crystal; case; method; remark; result
hydroxylated monoclinic ZrO2(-111), with 4.5 bridging OH per nm²; "reaction Ru(tmm)(CO)3 → Ru(tmm)(CO)2* + CO (Ru(tmm)(CO)3 = tricarbonyl(trimethylenemethane)ruthenium) at a full inhibitor layer of butanethiol (bound by BuSH + OH* → C4H9S* + H2O; 3.0 per nm²), 1.33 nm² cell, gas at 10 Pa"; transition-state theory on HSE06-D3(BJ)//r2SCAN+rVV10; "not checked against measurements; a spectator ligand has slipped on or left its metal; an unconfirmed saddle; the separated products may be too high; with estimated vibrations"; "log10 of the net rate per site in s⁻¹, ignoring competing reactions (150 °C) -14.8; log10 of the net rate per site in s⁻¹, ignoring competing reactions (250 °C) -12.1; log10 of the net rate per site in s⁻¹, ignoring competing reactions (350 °C) -10.3"
amorphous SiO2 with 4.1 OH/nm²; reaction O-H* + CoCp2 → O-Co(C5H5)* + CpH (CoCp2 = bis(cyclopentadienyl)cobalt), 1.45 nm² cell, gas at 10 Pa; transition-state theory on rev-vdW-DF2//r2SCAN+rVV10; "this method missed its lab check on sticking probabilities; a spin crossing wasn't calculated; its electronic state is in doubt; one patch of a glass that a learned potential made; other bonds change too; the slab has a lower form"; "log10 of the net rate per site in s⁻¹, ignoring competing reactions (150 °C) -7.2; log10 of the net rate per site in s⁻¹, ignoring competing reactions (250 °C) -4.9; log10 of the net rate per site in s⁻¹, ignoring competing reactions (350 °C) -3.3; log10 of the net rate per site in s⁻¹, ignoring competing reactions (450 °C) -2.2"